First-principles data

Formula	Case	Functional	Remark	Ground-state q_Bader(O) [e]	net Bader charge of the core-ionized oxygen atom, core-hole charge included [e]	Change in adsorbate Bader electron population from the ground state to the core-hole state (overestimates electron transfer)
amorphous SiO2 with 4.1 OH per nm²	O atom (in a molecule with no bond to the surface; bonded to C and Hf; accepting an H bond from O) of intact adsorbed Hf(MeCp)2Me(OMe), coverage 0.69 per nm²	r²SCAN on r²SCAN+rVV10 geometries	one small patch, and a learned potential made the glass; the surface is metastable, as it has a lower form	-1.21	-0.72	0.09